Simulation summary

Task: estimate the RPBE on r2SCAN+rVV10 geometries result for one Mo atom on free-standing pristine monolayer WSe2 in the 1H phase, under 4% biaxial tension (remark: not checked against measurements; may not be converged; assumes that the spin changes freely).
Answer: barrier to pass through the sheet from its deepest site 2.43 eV

Q: What does r2SCAN+rVV10 give for one Ru atom on free-standing pristine monolayer 1H-MoTe2 (remark: not checked against measurements)?
A: The barrier to pass through the sheet from its deepest site is 2.34 eV.

Q: What does rev-vdW-DF2 on r2SCAN+rVV10 geometries give for Rh (single atom) / free-standing pristine 1L 1H-MoTe2 (remark: not checked against measurements)?
A: The barrier to pass through the sheet from its deepest site is 1.75 eV.

Task: estimate the rev-vdW-DF2 on r2SCAN+rVV10 geometries result for Nb single atom + V_S(top) in free-standing 1T-PtS2 monolayer (remark: not checked against measurements; assumes that the spin changes freely; a lower state that displaces an atom of the sheet isn't counted).
Answer: barrier to pass through the sheet from its deepest site 1.87 eV

Q: What does r2SCAN+rVV10 give for one Re adatom on unsupported graphene with a double vacancy whose 4 dangling bonds are each capped by one H (remark: not checked against measurements; the highest hop lies on one face, not in the crossing; assumes that the spin changes freely; leaving the opening costs more; a lower state that displaces an atom of the sheet isn't counted)?
A: The barrier to pass through the sheet from its deepest site is 2.31 eV.